Relaxed structures from a DFT study of CoCp(CO)2 adsorbed on β-Si3N4(0001) with 6.0 F and 6.0 NH per nm²

They can include metastable forms and reference structures, such as a clean host or a free molecule. Learned potentials proposed many of the starting structures, and made any amorphous part.

A slab (C7CoF9H32N60O2Si45), relaxed in r2SCAN+rVV10 with the first 60 atoms held:
156
Lattice="13.1581 0 0 -6.5791 11.3953 0 0 0 29" pbc="T T F"
H 10.907 0.976 5
H 6.859 1.361 5
H 1.971 1.461 5
H 4.328 4.775 5
H 0.28 5.159 5
H 8.55 5.26 5
H -2.251 8.573 5
H 6.859 8.957 5
H 1.971 9.058 5
H 4.546 1.866 5.36
H -0.657 2.727 5.36
H 9.268 3.005 5.359
H -2.033 5.664 5.36
H 5.922 6.525 5.36
H 2.689 6.803 5.359
H 4.546 9.463 5.36
H -0.657 10.323 5.36
H -3.89 10.602 5.359
N 8.772 0 6.197
Si 10.487 0.212 6.197
Si 7.731 1.379 6.197
Si 1.52 2.207 6.197
N -0.203 2.392 6.197
N 4.609 2.426 6.197
N 8.752 2.779 6.197
N 2.193 3.798 6.197
Si 3.908 4.011 6.197
Si 1.152 5.177 6.197
Si 8.099 6.006 6.197
N -1.97 6.225 6.197
N 6.376 6.191 6.197
N 2.173 6.577 6.197
N -4.386 7.597 6.197
Si -2.672 7.809 6.197
Si 7.731 8.975 6.197
Si 1.52 9.804 6.197
N -0.203 9.989 6.197
N 4.609 10.023 6.197
N -4.406 10.375 6.197
N 4.386 0 7.649
N 10.985 1.02 7.649
N 1.97 1.372 7.649
N 6.782 1.406 7.649
Si 5.059 1.591 7.649
Si -1.152 2.42 7.649
Si 9.251 3.586 7.649
N -2.193 3.799 7.649
N 4.406 4.818 7.649
N 0.203 5.205 7.649
N 8.549 5.171 7.649
Si -1.52 5.389 7.649
Si 5.427 6.218 7.649
Si 2.672 7.384 7.649
N 4.386 7.597 7.649
N -2.173 8.617 7.649
N 1.97 8.969 7.649
N 6.782 9.003 7.649
Si 5.059 9.188 7.649
Si -1.152 10.017 7.649
Si -3.908 11.183 7.649
N 8.771 0.001 9.103
Si 10.488 0.202 9.092
Si 7.738 1.386 9.092
Si 1.51 2.209 9.094
N -0.219 2.388 9.104
N 4.621 2.414 9.105
N 8.755 2.795 9.103
N 2.193 3.798 9.105
Si 3.91 3.998 9.093
Si 1.16 5.184 9.092
Si 8.088 6.01 9.092
N -1.958 6.216 9.103
N 6.359 6.185 9.105
N 2.177 6.592 9.103
N -4.387 7.598 9.104
Si -2.671 7.8 9.09
Si 7.738 8.984 9.093
Si 1.509 9.808 9.091
N -0.219 9.982 9.105
N 4.621 10.013 9.104
N -4.402 10.391 9.105
N 10.947 1.03 10.535
N 1.992 1.396 10.538
N 6.793 1.374 10.536
N 4.372 4.821 10.539
N 0.213 5.175 10.536
N 8.572 5.198 10.536
N -2.208 8.623 10.535
N 2 8.996 10.532
N 6.793 8.972 10.539
Si 5.075 1.587 10.574
Si -1.166 2.408 10.568
Si 9.244 3.603 10.569
Si -1.503 5.389 10.568
Si 5.415 6.201 10.572
Si 2.665 7.401 10.569
Si 5.076 9.187 10.571
Si -1.158 10.001 10.576
Si -3.912 11.198 10.574
N -2.195 3.802 10.668
N 4.387 7.596 10.676
N -2.19 11.392 10.672
N -0.148 2.362 11.941
N 8.694 2.745 11.943
N 6.434 6.145 11.948
N -1.97 6.297 11.945
N 2.107 6.542 11.944
N -0.135 9.931 11.95
N 4.612 10.101 11.944
Si 10.462 0.234 11.982
Si 7.728 1.356 11.98
Si 1.538 2.217 11.983
N 4.599 2.488 11.95
Si 3.883 4.019 11.983
Si 1.148 5.147 11.98
Si 8.12 6.014 11.98
Si -2.703 7.823 11.972
Si 7.727 8.953 11.984
Si 1.553 9.815 11.979
N -4.462 10.34 11.951
N 8.77 0.002 12.134
N 2.189 3.797 12.135
N 8.765 7.595 12.133
H 4.57 1.937 12.803
H -0.617 2.576 12.812
H 9.132 3.024 12.812
H -1.991 5.754 12.8
H 5.967 6.382 12.814
H 2.593 6.792 12.797
H 4.636 9.578 12.81
H -0.582 10.168 12.83
H -4.005 10.623 12.811
F 6.764 1.356 13.245
F 2.092 8.988 13.235
F 10.926 1.074 13.254
F 2.011 1.4 13.262
F 4.337 4.873 13.253
F 0.191 5.139 13.258
F 8.627 5.2 13.255
F -2.249 8.659 13.253
F 6.768 8.926 13.258
H -0.023 7.658 14.38
O 4.361 0.179 14.493
C -1.39 10.996 15.055
C -0.054 8.064 15.379
O 8.399 0.761 15.649
C 1.011 11.343 15.718
H -2.243 8.229 15.793
Co -0.169 10.097 15.842
H 2.087 8.41 15.866
C -1.229 8.37 16.133
C 1.051 8.455 16.163
C -0.842 8.888 17.413
C 0.563 8.961 17.424
H -1.51 9.204 18.198
H 1.176 9.349 18.222

A slab (C7CoF9H32N60O2Si45), relaxed in r2SCAN+rVV10 with the first 60 atoms held:
156
Lattice="13.1581 0 0 -6.5791 11.3953 0 0 0 29" pbc="T T F"
H 10.907 0.976 5
H 6.859 1.361 5
H 1.971 1.461 5
H 4.328 4.775 5
H 0.28 5.159 5
H 8.55 5.26 5
H -2.251 8.573 5
H 6.859 8.957 5
H 1.971 9.058 5
H 4.546 1.866 5.36
H -0.657 2.727 5.36
H 9.268 3.005 5.359
H -2.033 5.664 5.36
H 5.922 6.525 5.36
H 2.689 6.803 5.359
H 4.546 9.463 5.36
H -0.657 10.323 5.36
H -3.89 10.602 5.359
N 8.772 0 6.197
Si 10.487 0.212 6.197
Si 7.731 1.379 6.197
Si 1.52 2.207 6.197
N -0.203 2.392 6.197
N 4.609 2.426 6.197
N 8.752 2.779 6.197
N 2.193 3.798 6.197
Si 3.908 4.011 6.197
Si 1.152 5.177 6.197
Si 8.099 6.006 6.197
N -1.97 6.225 6.197
N 6.376 6.191 6.197
N 2.173 6.577 6.197
N -4.386 7.597 6.197
Si -2.672 7.809 6.197
Si 7.731 8.975 6.197
Si 1.52 9.804 6.197
N -0.203 9.989 6.197
N 4.609 10.023 6.197
N -4.406 10.375 6.197
N 4.386 0 7.649
N 10.985 1.02 7.649
N 1.97 1.372 7.649
N 6.782 1.406 7.649
Si 5.059 1.591 7.649
Si -1.152 2.42 7.649
Si 9.251 3.586 7.649
N -2.193 3.799 7.649
N 4.406 4.818 7.649
N 0.203 5.205 7.649
N 8.549 5.171 7.649
Si -1.52 5.389 7.649
Si 5.427 6.218 7.649
Si 2.672 7.384 7.649
N 4.386 7.597 7.649
N -2.173 8.617 7.649
N 1.97 8.969 7.649
N 6.782 9.003 7.649
Si 5.059 9.188 7.649
Si -1.152 10.017 7.649
Si -3.908 11.183 7.649
N 8.773 -0.001 9.103
Si 10.488 0.203 9.092
Si 7.739 1.385 9.092
Si 1.51 2.211 9.092
N -0.219 2.387 9.104
N 4.621 2.417 9.104
N 8.755 2.793 9.104
N 2.193 3.798 9.103
Si 3.909 4.001 9.092
Si 1.159 5.183 9.092
Si 8.088 6.01 9.092
N -1.958 6.215 9.104
N 6.359 6.186 9.107
N 2.177 6.592 9.105
N -4.386 7.597 9.102
Si -2.67 7.799 9.092
Si 7.739 8.982 9.091
Si 1.51 9.807 9.092
N -0.217 9.982 9.104
N 4.621 10.013 9.105
N -4.403 10.391 9.103
N 10.947 1.031 10.535
N 1.995 1.398 10.536
N 6.793 1.367 10.533
N 4.366 4.83 10.535
N 0.21 5.165 10.534
N 8.578 5.198 10.533
N -2.208 8.624 10.536
N 1.999 8.996 10.536
N 6.794 8.97 10.536
Si 5.078 1.588 10.57
Si -1.164 2.408 10.57
Si 9.241 3.601 10.573
Si -1.506 5.388 10.572
Si 5.42 6.203 10.58
Si 2.666 7.399 10.571
Si 5.077 9.186 10.571
Si -1.161 10.001 10.57
Si -3.91 11.199 10.568
N 4.389 -0.001 10.67
N 10.963 3.799 10.675
N 4.387 7.597 10.682
N -0.143 2.35 11.945
N 4.615 2.501 11.943
N 8.678 2.744 11.946
N -1.964 6.301 11.948
N 2.098 6.543 11.944
N -0.138 9.945 11.944
N 4.615 10.103 11.944
N -4.463 10.342 11.942
Si 10.463 0.234 11.98
Si 7.722 1.348 11.981
Si 1.544 2.214 11.98
Si 3.881 4.024 11.974
Si 1.143 5.145 11.978
Si 8.129 6.016 11.979
N 6.442 6.142 11.954
Si -2.693 7.829 11.984
Si 7.734 8.95 11.975
Si 1.548 9.815 11.979
N 8.773 0 12.132
N 2.19 3.795 12.13
N -4.386 7.598 12.129
H 4.687 1.997 12.819
H -0.61 2.59 12.811
H 9.08 3.055 12.822
H -1.959 5.773 12.812
H 5.999 6.361 12.843
H 2.493 6.857 12.821
H 4.653 9.588 12.814
H -0.605 10.184 12.811
H -4.007 10.611 12.805
F 6.755 1.306 13.246
F 8.659 5.19 13.236
F -2.235 8.681 13.25
F 6.776 8.955 13.25
F 10.927 1.067 13.259
F 2.038 1.399 13.259
F 4.33 4.865 13.252
F 0.193 5.123 13.258
F 2.051 8.995 13.252
H 4.315 7.65 14.026
O 6.703 3.755 15.123
C 4.558 7.515 15.069
C 6.511 4.854 15.4
O 8.974 7.226 15.535
H 5.856 9.265 15.535
H 3.587 5.57 15.571
C 7.868 6.93 15.644
Co 6.215 6.495 15.809
C 4.165 6.422 15.892
C 5.357 8.369 15.868
C 4.669 6.637 17.219
C 5.41 7.831 17.202
H 5.955 8.26 18.028
H 4.534 5.976 18.06
